First-principles data

According to rSCAN, MoIrO6 [P4/mmm] has an electronic density of states at the Fermi level N(EF) of 0.348 states/eV per atom. According to r²SCAN, monoclinic Pd3PtGe2Ga2 [Pm] (on the lattice of Pd3PtGe2Si2) has an electronic density of states at the Fermi level N(EF) of 0.283 states/eV per atom. At the GGA-PBE level, tetragonal hafnium molybdenum nitride (HfMo3N4) [P4/mmm] shows an electronic density of states at the Fermi level N(EF) of 0.664 states/eV per atom. At the GGA-PBEsol level, tetragonal LaYPt4Ga4 intermetallic [P4mm] (at 12 GPa) (remark: doubtful) shows an electronic density of states at the Fermi level N(EF) of 0.565 states/eV per atom. According to r²SCAN, Sr2Mn2ZnBi3 [I4mm] has an electronic density of states at the Fermi level N(EF) of 0.290 states/eV per atom, a DOS spin polarization near EF of 5.51 % and a maximum site-projected spin moment of 3.839 Bohr magnetons. According to AM05, tetragonal copper zinc carbide (CuZn7C2) [P4/mmm] (on the lattice of CuMn7C2) (remark: doubtful) has an electronic density of states at the Fermi level N(EF) of 0.304 states/eV per atom. At the LDA level, trigonal platinum zinc antimonide (PtZnSb2) [P-3m1] shows an electronic density of states at the Fermi level N(EF) of 0.399 states/eV per atom and an average band velocity magnitude at EF of 6.178 10⁵ m/s. At the GGA-PBEsol level, MnFePt6 [P4/mmm] (remark: doubtful) shows an electronic density of states at the Fermi level N(EF) of 0.760 states/eV per atom and a DOS spin polarization near EF of -0.61 %. According to GGA-PBEsol, tetragonal lead bismuth vanadium oxide (Pb2BiVO6) [P4/mmm] (remark: not the ground state) has an electronic density of states at the Fermi level N(EF) of 0.170 states/eV per atom, a DOS spin polarization near EF of 67.01 % and a maximum site-projected spin moment of 0.696 Bohr magnetons. According to GGA-PBE, hexagonal SnAl intermetallic [P6_3/mmc] (remark: doubtful) has an electronic density of states at the Fermi level N(EF) of 0.442 states/eV per atom and an average band velocity magnitude at EF of 6.767 10⁵ m/s. According to GGA-PBE, trigonal gadolinium manganese antimonide (GdMn2Sb2) [P-3m1] has an electronic density of states at the Fermi level N(EF) of 1.730 states/eV per atom, a DOS spin polarization near EF of -75.25 % and a maximum site-projected spin moment of 6.797 Bohr magnetons. According to PW91, orthorhombic Mo2Co3Ni3 intermetallic [Pmmm] has an electronic density of states at the Fermi level N(EF) of 1.184 states/eV per atom.